formula; symmetry; theory; position of the strongest infrared absorption band [1/cm]; integrated intensity of the strongest infrared absorption band [km/mol]; combined IR intensity of all vibrational modes [km/mol]; maximum polar LO phonon wavenumber [1/cm]
barytocalcite BaCa(CO3)2; -; DFT-r2SCAN; 1466; 2064; 7176; 1593
Ag3PdF7; Cm; DFT-r2SCAN; 553; 416; 1801; 578
Ba2In2O5; P4/mmm, no. 123; DFT-r2SCAN; 547; 1940; 6053; 742
Ni2VO3(PO4); Cm, no. 8; r²SCAN+U and HSE06; 810; 1837; 10994; 1189